Simulation summary

Task: estimate the r²SCAN+rVV10 result for C12H17NO4 (P-1).
Answer: E above hull 251 meV atom⁻¹, crystal binding energy relative to isolated atoms 4.59 eV/atom and D_calc 1.43 g/cm³

Q: What does r²SCAN+rVV10 give for La6Ru2PdBr3 (C2/m)?
A: The resistivity–mean free path product along the worst axis is 294 ×10⁻¹⁶ Ω m².

Task: estimate the DFT-r2SCAN result for AlCrO6Rh (P4_2nm, no. 102).
Answer: Al 3p contribution to N(EF) in states per eV per Al atom 0.016, Cr 3d contribution to N(EF) in states per eV per Cr atom 0.67, Rh 4d contribution to N(EF) in states per eV per Rh atom 0.48 and O 2p contribution to N(EF) in states per eV per O atom 0.18

Q: What does DFT-r2SCAN give for Y6HfS8 (Fm-3m) (remark: metallic, and in good metals electrons carry most of the heat)?
A: The ratio of bulk modulus to shear modulus is 1.69, the vl is 5.70 km s⁻¹, the transverse speed of sound is 3.28 km s⁻¹, the mean acoustic wave velocity is 3.65 km s⁻¹, the Debye temperature TD is 388 K and the minimal lattice thermal conductivity (k_min) is 0.87 W/(m·K).

Q: What does DFT-r2SCAN give for Ag5Mg (Cmmm, no. 65)?
A: The main component Vzz of the EFG tensor at Mg is 0.09 ×10²¹ V/m², the asymmetry parameter of the electric field gradient at Mg is 0.71, the unsigned quadrupole coupling constant (QCC) of Mg is 0.456 MHz and the position of the highest-frequency peak in the magnesium NQR spectrum is 0.127 MHz.

Task: estimate the r²SCAN+rVV10 result for C12H17OP (P2_1, no. 4).
Answer: average Bader charge of C -0.17 e, average Bader charge of H 0.03 e, average Bader charge of P 3.05 e and average Bader charge of O -1.52 e

Task: estimate the r²SCAN+rVV10 result for chalcopyrite GaInSb2.
Answer: valence-band separation Ev1 − Ev2 0.00 eV

Q: What does DFT-r2SCAN give for ThRe4Si2 (Pnnm)?
A: The L* is 76, the a* value is 0.00, the CIE 1976 b* coordinate is -3 and the CIELAB chroma C* is 3.

Task: estimate the DFT-r2SCAN result for Be2Si2AsP3 (C2).
Answer: main component Vzz of the EFG tensor at As -16.7 ×10²¹ V/m², asymmetry parameter of the electric field gradient at As 0.71, unsigned quadrupole coupling constant (QCC) of As 126 MHz and position of the highest-frequency peak in the arsenic NQR spectrum 67.9 MHz

Q: What does r²SCAN+rVV10 give for Rb2CuPuBr6 (C2/m)?
A: The m*h,∥c is 6.7 m₀.

Task: estimate the r²SCAN+rVV10 result for Nb3S2Te4 (C2/m, no. 12).
Answer: elastic constant C11 42.2 GPa, elastic constant C12 20.8 GPa, elastic constant C13 19.4 GPa, elastic constant C22 97.6 GPa, elastic constant C23 22.3 GPa and elastic constant C33 115 GPa

Task: estimate the r²SCAN+rVV10 result for C14H7Cl2FN2O3 (P-1).
Answer: C 2p electron count per atom (filled states) 2.5, VBM-referenced center of mass of the occupied C 2p partial DOS -5.58 eV, H 1s electron count per atom (filled states) 0.7, VBM-referenced center of mass of the occupied H 1s partial DOS -6.07 eV, O 2p electron count per atom (filled states) 4.5 and VBM-referenced center of mass of the occupied O 2p partial DOS -4.01 eV

Task: estimate the DFT-r2SCAN result for Ca3AlO (Pm-3m).
Answer: average Bader charge of Ca 1.33 e, average Bader charge of Al -2.40 e and average Bader charge of O -1.57 e

Task: estimate the DFT-r2SCAN result for FeGe4La2Zn2 (I4/mmm, no. 139).
Answer: B0 78 GPa

Q: What does DFT-HSE06 give for BrCeCl4Li (C2/m, no. 12)?
A: The calculated E_gap is 1.60 eV.

Task: estimate the r²SCAN+rVV10 result for C9H14O5 (P2_1, no. 4).
Answer: electron DOS mass mde 16 m₀, effective density of states at the conduction band edge at 300 K 1.6e+21 cm^-3, spacing of the two lowest CBs 0.00 eV, effective mass (holes) 3.7 m₀, valence-band density-of-states effective mass 12 m₀ and valence band effective density of states Nv at 300 K 1e+21 cm^-3